DFT results

rock-salt magnesium monoxide, Ga_Mg–F_O center, net charge 0 e; r2SCAN meta-GGA (remark: such values missed their lab check, which had only other elements); initial-state Mg 2p binding-energy shift from the perfect crystal (mean over 4 atoms 2.3 Å from the defect's centre): 0.44 eV; initial-state Mg 2p binding-energy shift from the perfect crystal (one atom 3.1 Å from the defect's centre): -0.08 eV